Simulation summary

* W0.5Au0.5 (Im-3m), random alloy: r2SCAN (remark: The cell didn't keep the structure that is given, since its atoms lie 0.37 Å (rms) from their sites and it was strained by 9%, so its values are those of a distorted form) enthalpy of formation 0.44 eV per atom
* ZrMgN2 (I4_1/amd): r2SCAN enthalpy of formation -1.61 eV per atom
* Al2S3 (I41/amd): r2SCAN enthalpy of formation -1.24 eV per atom [measured: Al2S3 (P61): formation enthalpy -172.9 kcal/mol (298 K, combustion microbomb calorimetry)]
* Sr2Mo0.25Fe0.75O4 (Immm), configurationally random alloy: r2SCAN+U enthalpy of formation -2.64 eV per atom
* Co2MnSi0.5Sn0.5 (Fm-3m), configurationally random alloy: r2SCAN enthalpy of formation -0.28 eV per atom
* WS1.778Se0.222 (P6_3/mmc), configurationally random alloy: r2SCAN+rVV10 enthalpy of formation -0.88 eV per atom
* Ni3Ca (R-3m): r2SCAN enthalpy of formation -0.12 eV per atom
* YRhZn (Cmcm): r2SCAN enthalpy of formation -0.74 eV per atom
* Ca1.5Sr2.5IrO6 (R-3c), configurationally random alloy: r2SCAN enthalpy of formation -2.53 eV per atom
* Ir0.746Co0.254 (Fm-3m), random alloy: r2SCAN enthalpy of formation 0.04 eV per atom
* GeTeSe (P1): r2SCAN+rVV10 enthalpy of formation -0.11 eV per atom
* YbNi2B2C (ytterbium nickel borocarbide) (I4/mmm): r2SCAN enthalpy of formation -0.51 eV per atom
* Hf2.5Sc2.5Ge4 (Pnma), configurationally random alloy: r2SCAN enthalpy of formation -0.83 eV per atom
* BiTi (P4/nmm): r2SCAN+rVV10 enthalpy of formation -0.23 eV per atom
* ScCo0.75Pt0.25Si (Pnma), configurationally random alloy: r2SCAN enthalpy of formation -0.90 eV per atom
* MgNi2O3(O2) (Cmcm): r2SCAN+U enthalpy of formation -1.21 eV per atom
* Sn2BeMgAs4 (I-4): r2SCAN+rVV10 enthalpy of formation -0.30 eV per atom
* YbSe2 (P4/nmm): r2SCAN enthalpy of formation -1.57 eV per atom
* La0.5Bi1.5Sn2O7 (Fd-3m), configurationally random alloy: r2SCAN (remark: The cell didn't keep the structure that is given, since the atoms of one kind of site moved 0.29 Å together, so its values are those of a distorted form) enthalpy of formation -1.93 eV per atom
* Fe4LaP12 (Im-3): r2SCAN enthalpy of formation -0.56 eV per atom
* Lu0.5Sc0.5VO4 (I4_1/amd), configurationally random alloy: r2SCAN enthalpy of formation -3.19 eV per atom
* BeS0.631Se0.369 (F-43m), configurationally random alloy: r2SCAN enthalpy of formation -1.10 eV per atom
* Ge0.619Si0.381O2 (P42/mnm), random alloy: r2SCAN enthalpy of formation -2.20 eV per atom
* Ta0.5V1.5GaC (P63/mmc), random alloy: r2SCAN enthalpy of formation -0.57 eV per atom
* Ru6Sr7O21 (R3): r2SCAN enthalpy of formation -2.07 eV per atom
* Ge0.375Sn0.625S (Pnma), configurationally random alloy: r2SCAN+rVV10 enthalpy of formation -0.42 eV per atom
* Sc3YO6 (P2_1/m): r2SCAN enthalpy of formation -3.82 eV per atom
* Pt0.619Nb0.381Se2 (P-3m1), configurationally random alloy: r2SCAN+rVV10 enthalpy of formation -0.59 eV per atom
* YPbNaO3 (P2_1/m): r2SCAN+rVV10 enthalpy of formation -2.41 eV per atom
* Ge0.244Sn0.756Te (Fm-3m), configurationally random alloy: r2SCAN+rVV10 (remark: The cell didn't keep the structure that is given, since the atoms of one kind of site moved 0.12 Å together, so its values are those of a distorted form) enthalpy of formation -0.21 eV per atom
* AgInSe1.25S0.75 (I-42d), random alloy: r2SCAN+rVV10 enthalpy of formation -0.52 eV per atom
* Al1.5Sc0.5O3 (R-3c), configurationally random alloy: r2SCAN enthalpy of formation -3.37 eV per atom